Task: estimate the r2SCAN+SOC result for C5Si3 (No. 8).
Answer: E_form 0.1 eV per atom

Task: estimate the MACE-MPA-0 (machine-learned potential) result for SrAgAsO4 (No. 63).
Answer: E_form -1.8 eV per atom

Q: What does PET-MAD-S 1.6 (machine-learned potential) give for PtCu2Sn2 (P-6m2)?
A: The E_form is -0.1 eV per atom.

Task: estimate the PET-MAD-S 1.6+D3(BJ) (machine-learned potential) result for AgGa3As2Se2 (P-4m2).
Answer: E_form -0.5 eV per atom

Task: estimate the rev-vdW-DF2 result for CaCuP (No. 194).
Answer: E_form -0.9 eV per atom

Task: estimate the r2SCAN meta-GGA result for MgInAlSe2S2 (C2).
Answer: E_form -1.1 eV per atom

Q: What does DFT-LDA give for In4GaAsP4 (No. 44)?
A: The E_form is -0.2 eV per atom.

Task: estimate the BEEF-vdW result for Au2Sb (No. 225).
Answer: E_form 0.1 eV per atom

Task: estimate the BEEF-vdW result for BeCu2Br2Cl2 (Fmm2).
Answer: E_form -0.8 eV per atom

Q: What does optB88-vdW give for In3PAsSb (No. 44)?
A: The E_form is -0.2 eV per atom.

Task: estimate the DFT (PBEsol) result for Co4Ni4AsP3 (I4mm).
Answer: E_form -0.5 eV per atom

Q: What does MS2 give for GeCu (No. 194)?
A: The E_form is 0.0 eV per atom.

Q: What does PET-OMat-S (machine-learned potential) give for MgCd5Pt4Au2 (I4/mmm)?
A: The E_form is -0.4 eV per atom.

Q: What does DFT (PBEsol) give for calcite CaCO3 (R-3c)?
A: The E_form is -2.4 eV per atom.
In the lab, it shows a formation enthalpy of -1207.6 kJ/mol (298 K).

Q: What does HSE06 hybrid DFT give for Sr3Ca3As4P2 (P-62m)?
A: The E_form is -1.2 eV per atom.

Task: estimate the r2SCAN+SOC result for PtPd6Cu (No. 225).
Answer: E_form -0.1 eV per atom

Task: estimate the HSE06 hybrid DFT result for BeHg2ZnTe4 (No. 25).
Answer: E_form -0.4 eV per atom

Q: What does WC give for GaAl3As3Sb (No. 8)?
A: The E_form is -0.4 eV per atom.

Task: estimate the PBEsol+D3(BJ) result for SrCa2As2 (No. 164) (remark: doubtful: it includes the strain energy of another functional's geometry).
Answer: E_form -1.2 eV per atom

Task: estimate the r2SCAN+SOC result for HfSi (No. 63) (remark: doubtful: it includes the strain energy of another functional's geometry).
Answer: E_form -0.9 eV per atom
In experiments on HfSi (Pnma), the formation enthalpy is -34 kcal/mol (298 K, listed as formation energy).

Q: What does r2SCAN meta-GGA give for NbMo (Cmmm)?
A: The E_form is -0.1 eV per atom.

Task: estimate the DFT-LDA result for CuInSb (No. 69) (remark: doubtful: it includes the strain energy of another functional's geometry).
Answer: E_form 0.1 eV per atom

Q: What does r2SCAN meta-GGA give for AgCuAsO4 (No. 82)?
A: The E_form is -0.9 eV per atom.

Q: What does DFT (PBEsol) give for InGaAlAs3 (No. 9)?
A: The E_form is -0.3 eV per atom.

Task: estimate the r2SCAN meta-GGA result for ScSbNi2O6 (No. 146) (remark: not the ground state).
Answer: E_form -2.0 eV per atom

Task: estimate the optB88-vdW result for KSnGaF6 (P312) (remark: doubtful: it includes the strain energy of another functional's geometry).
Answer: E_form -2.7 eV per atom

Q: What does WC give for K3RbAg2Bi2 (No. 6) (remark: doubtful: it includes the strain energy of another functional's geometry)?
A: The E_form is -0.3 eV per atom.

Task: estimate the DFT (PBEsol) result for K3RbPd2O4 (No. 8).
Answer: E_form -1.1 eV per atom

Q: What does r2SCAN meta-GGA give for ordered In0.6Ga0.4Bi (No. 160)?
A: The E_form is 0.0 eV per atom.

Q: What does DFT (PBEsol) give for Mg3HgS2SeTe (No. 8)?
A: The E_form is -0.9 eV per atom.

Q: What does r2SCAN-L give for Ga3AlN2SbP (No. 8)?
A: The E_form is -0.2 eV per atom.

Q: What does rev-vdW-DF2 give for BSe (No. 164)?
A: The E_form is -0.2 eV per atom.